Simulation summary

Task: estimate the HSE06 result for La<sub>4</sub>O<sub>5</sub>Te (P-3m1, No. 164).
Answer: volume 19 Å³ per atom

Task: estimate the r2SCAN result for Nb3Pd (Pm-3n).
Answer: volume 17 Å³ per atom

Task: estimate the r2SCAN result for Nb<sub>5</sub>B<sub>3</sub>C (Cmcm, No. 63).
Answer: volume 12 Å³ per atom

Task: estimate the r2SCAN result for Hf<sub>2</sub>TiSb (Cmcm, No. 63).
Answer: volume 20 Å³ per atom

Q: What does r2SCAN+rVV10 give for TlSnF3 (R3m)?
A: The volume is 20 Å³ per atom.

Q: What does r2SCAN give for OsIrP (F-43m)?
A: The volume is 14 Å³ per atom.

Task: estimate the r2SCAN+rVV10 result for CuGa<sub>4</sub> (P4/mmm, No. 123).
Answer: volume 17 Å³ per atom

Q: What does r2SCAN give for Fe<sub>3</sub>Rh (Fm-3m, No. 225)?
A: The volume is 13 Å³ per atom.